formula	space group	system	method	result
CaZrV2O8	I-4m2, tetragonal	(100) slab, d_slab = 7.0 Å	r²SCAN+D3(BJ)-ATM	calculated bandgap energy 3.18 eV
SrPtZn	P-6m2, hexagonal	(11-20) slab, d_slab = 10.8 Å	r²SCAN+rVV10	WF 3.20 eV
Mg2PdAu6	C2/m, monoclinic	(010) slab, d_slab = 3.9 Å	HSE06 hybrid DFT	average DOS within approximately ±0.2 eV of the Fermi level 0.309 states/eV per atom
Nb2B3	Cmcm, orthorhombic	(001) slab, d_slab = 9.3 Å	HSE12s	calculated bandgap energy 0.00 eV
GeSeS	Pc, monoclinic	-	SevenNet-l3i5+D3(BJ) (machine-learned potential)	formation energy per atom -0.31 eV per atom
Ti5Au2Al	I4/mmm, tetragonal	(100) slab, d_slab = 6.0 Å	GGA-PBEsol	surface energy 1.93 J/m²
HfTaGe	P4/nmm	(001) surface, 14.8 Å film	HSE06 hybrid DFT	WF 2.77 eV
TaRh2Ni	I4/mmm, tetragonal	-	MACE-MPA-0 (machine-learned potential)	atomic volume 14.2 Å^3/atom